Simulation summary

trigonal WTaSe3Te in P3m1, (0001) in-plane biaxial strain of -1.2% by rev-vdW-DF2 -> (0001) out-of-plane strain 0.497 %
beta-Ge3N4 in P63/m, +3% biaxial strain in the (0001) plane by DFT-PBEsol -> (0001) out-of-plane strain -1.174 %
trigonal MgZn3S4 in P3m1, (0001) in-plane biaxial strain of -0.75% by DFT-PBEsol -> (0001) out-of-plane strain 0.506 %
rhombohedral Sn3Si7 in R3m, (0001) in-plane biaxial strain of +0.75% by DFT-PBEsol -> (0001) out-of-plane strain -0.342 %
trigonal YSc2In3N6 in P3m1, (0001) in-plane biaxial strain of -1% by DFT-PBEsol -> (0001) out-of-plane strain 0.571 %
WMo3Se4Te4 in P-6m2, +1% biaxial strain in the (0001) plane by rev-vdW-DF2 -> (0001) out-of-plane strain -0.493 %
hexagonal WSi2, (0001) in-plane biaxial strain of -4.5% by DFT-PBE -> (0001) out-of-plane strain 3.447 %
rhombohedral Ti4C3N in R-3m, (0001) in-plane biaxial strain of +2.4% by DFT-PBEsol -> (0001) out-of-plane strain -1.196 %